Simulation summary

Compound; Symmetry; Theory; Result
Pd4SrBaGe2; P-6m2; r²SCAN; bulk elastic modulus 68 GPa
FeN2Se2; C2/m; r2SCAN+rVV10; "average Fe Bader charge 0.84 e; average N Bader charge -0.01 e; average Se Bader charge -0.41 e"